First-principles data

alpha-cristobalite SiO2 (101) surface carrying 4.9 × 10¹⁴ single silanols/cm², band of the bend of OH bonded to Si (mixed with the Si-O stretch of OH bonded to Si; the 3rd highest in wavenumber of 3 such; 2 modes per cell) at the reacting site before the step Sn-O-H* + HfCl4 → Sn-O-HfCl3* + HCl (earlier: SnCl4 binds at O-H and loses Cl as HCl, then H2O replaces the grafted group's Cl with OH, releasing HCl (three times)), 1.6 nm² per periodic cell by r2SCAN+rVV10 (remark: not checked against measurements) → infrared intensity (per cell, field normal to the surface) 29 km/mol